First-principles data

cubic Rh (Fm-3m), solute element W at the (111)-oriented free surface, tungsten coverage of one atom per 8.0 Å of step, on unreconstructed vicinal (332) with terraces of width 12.3 Å and close-packed B steps exposing triangular microfacets | GGA-PBEsol (remark: the same calculation in r2SCAN+rVV10 missed its lab check) | step binding energy (most stable step site vs. most stable terrace site, positive if the step is favored): 0.56 eV | change in step energy per unit length on moving W from the terrace to the step: -71 meV/Å | base-10 logarithm of the occupation of the most favourable step site relative to the most favourable terrace site (dilute Boltzmann approximation, 25 °C): 9.5 | base-10 logarithm of the occupation of the most favourable step site relative to the most favourable terrace site (dilute Boltzmann approximation, 200 °C): 6.0 | base-10 logarithm of the occupation of the most favourable step site relative to the most favourable terrace site (dilute Boltzmann approximation, 400 °C): 4.2
Cu (Fm-3m), solute Mg on the (111) surface, unreconstructed, with the B step (close-packed, with a triangular microfacet), on the vicinal (332) surface with terraces 11.7 Å wide, one Mg per 7.6 Å of step | r2SCAN+rVV10 on rescaled PBEsol geometries (remark: this method missed its lab check) | step binding energy (most stable step site vs. most stable terrace site, positive if the step is favored): 0.24 eV | change in step energy per unit length on moving Mg from the terrace to the step: -32 meV/Å | base-10 logarithm of the occupation of the most favourable step site relative to the most favourable terrace site (dilute Boltzmann approximation, 25 °C): 4.0 | base-10 logarithm of the occupation of the most favourable step site relative to the most favourable terrace site (dilute Boltzmann approximation, 200 °C): 2.5 | base-10 logarithm of the occupation of the most favourable step site relative to the most favourable terrace site (dilute Boltzmann approximation, 400 °C): 1.8